Calculated properties

## BaLaAgSe2S (space group Cmcm), N on S's site
r²SCAN+rVV10 with HSE06 band edges results
zero-phonon transition energy for electron capture by the q = 0 defect: 1.86 eV
lattice reorganization energy λ (e⁻ capture, initial q = 0): 0.63 eV
mean phonon energy ħω for electron capture at q = 0: 17 meV
lower bound on the Huang–Rhys factor S for electron capture in charge state 0: 36.7
classical barrier for nonradiative electron capture in the 0 charge state: 0.60 eV
vertical emission energy for radiative electron capture by the 0 state: 1.23 eV